Simulation summary

When thermal ABC-type ALD of CoSi (A = Co(CO)3(NO), B = Si2Cl6, C = H2) on Co/Si-terminated CoSi(100) (doses: 10 Pa for 2 s then 100 Pa for 10 s then 100 Pa for 10 s, with 5 s purges) is calculated with a mean-field microkinetic model on RPBE//rev-vdW-DF2 (worse than guessing on published processes) (remark: this model missed its lab check; growth from the precursor alone may be false; the model has no sink for the precursor's carbon, so any that stays limits growth; saturation is unsure, as dense layers rebuild the surface; self-limited growth, off the film's composition), the net Co growth per cycle (300 °C) is 2.1 atoms/nm², the net Si growth per cycle (300 °C) is 0.32 atoms/nm², the net Co growth per cycle (400 °C) is 2.0 atoms/nm² and the net Si growth per cycle (400 °C) is 0.53 atoms/nm². When CoSi2 deposition by thermal ALD with successive exposures of silicon-terminated CoSi2(111) to Co[MeC(NMe)2]2, SiHCl3 and H2 (doses: 10 Pa for 2 s then 100 Pa for 10 s then 100 Pa for 10 s, with 5 s purges, Me-amd: N,N'-dimethylacetamidinate) is calculated with a mean-field microkinetic model on r²SCAN+rVV10//rev-vdW-DF2 (worse than guessing on published processes) (remark: this model missed its lab check; growth from the precursor alone may be false; the precursor already loosens a ligand as it lands; the model has no sink for the precursor's carbon, so any that stays limits growth; the precursor may be bound too weakly, as this method favours another spin; saturation is unsure, as dense layers rebuild the surface; unlimited, CVD-like growth from an endless supply of gas, off the film's composition, with solid C favoured), the net Co growth per cycle (200 °C) is 2.3 atoms/nm², the net Si growth per cycle (200 °C) is 0.00 atoms/nm², the net Co growth per cycle (300 °C) is 92 atoms/nm², the net Si growth per cycle (300 °C) is 0.62 atoms/nm², the net Co growth per cycle (400 °C) is 4000 atoms/nm² and the net Si growth per cycle (400 °C) is 2.8 atoms/nm².